crystal; system; theory; remark; result
Ga-Zn-O in the amorphous phase (Ga:Zn at. ratio 1:5); "Zn atom (neighbours O at 1.94, 1.96 and 2.02 Å; H at 1.73 Å; nearest metal Zn at 2.89 Å; 1.73 Å from the defect) at an O vacancy holding two H (charge +2; as one H on metal and a hydroxyl; the missing O was bonded to 4 Zn; nearest metals Zn at 1.9 Å, Zn at 2.0 Å, Zn at 2.4 Å, Zn at 2.7 Å and Zn at 3.5 Å)"; HSE06 on r2SCAN geometries; "such values missed their lab check; a learned potential made the glass"; "quadrupole coupling C_Q of ⁶⁷Zn -11.5 MHz; field-gradient asymmetry η 0.57"
Ga-Zn-O in the amorphous phase (Ga:Zn at. ratio 1:2); "Zn atom (bonded to 4 O; 3.53 Å from the defect) at an O vacancy (charge 0; the missing O was bonded to 2 Ga and 2 Zn; nearest metals Ga at 1.5 Å, Zn at 1.5 Å, Ga at 1.9 Å, Zn at 2.9 Å and Ga at 3.5 Å)"; r2SCAN; "such values missed their lab check; a learned potential made the glass"; "quadrupole coupling C_Q of ⁶⁷Zn 35.8 MHz; field-gradient asymmetry η 0.25"
In-Zn-O in the amorphous phase (In:Zn at. ratio 1:2); Zn atom (bonded to 5 O at 1.94 to 2.32 Å), defect-free, quenched sample 5; r2SCAN with semicore states; "such values missed their lab check; a learned potential made the glass"; quadrupole coupling C_Q of ⁶⁷Zn 27.4 MHz
In-Zn-O in the amorphous phase (In:Zn at. ratio 1:5); Zn atom (bonded to 3 O at 1.89 to 1.93 Å), defect-free, quenched sample 6; r2SCAN with semicore states; "such values missed their lab check; a learned potential made the glass"; quadrupole coupling C_Q of ⁶⁷Zn 52.8 MHz
amorphous Ga-Zn oxide (Ga:Zn = 1:1); "Zn atom (bonded to 4 O; 2.40 Å from the defect) at interstitial H (charge -1; as a hydroxyl; nearest metals Zn at 2.3 Å, Zn at 2.4 Å, Ga at 2.6 Å, Zn at 2.9 Å and Ga at 2.9 Å)"; r2SCAN; "such values missed their lab check; a learned potential made the glass; metals trap two of the electrons; includes a lasting rearrangement of the glass"; "quadrupole coupling C_Q of ⁶⁷Zn -8.3 MHz; field-gradient asymmetry η 0.60"